DFT results

With HSE06 (partly with r2SCAN force constants) + T-matrix and Boltzmann transport, we obtain for a Mo atom occupying a Si lattice site (MoSi) in 4H-SiC (4H, Si(k) site, neutral charge state, 2 unpaired electrons, defect concentration 1×10²⁰ cm⁻³) (remark: the same calculation in r2SCAN missed its lab check; leaves out scattering by the defect's spin or reorientation; from a small supercell, whose images affect the defect strongly) a defect contribution to the mean phonon scattering rate at 2 THz of 1.1 ns⁻¹, a defect contribution to the mean phonon scattering rate at 3 THz of 27 ns⁻¹, a defect contribution to the mean phonon scattering rate at 4 THz of 220 ns⁻¹, a defect contribution to the mean phonon scattering rate at 6 THz of 99 ns⁻¹, a defect contribution to the mean phonon scattering rate at 8 THz of 72 ns⁻¹ and a defect contribution to the mean phonon scattering rate at 12 THz of 74 ns⁻¹.